First-principles data

r2SCAN+U predicts that InU$_3$O$_{10}$ (P$\bar{1}$, No. 2) has a volume per atom of 15 Å³/atom.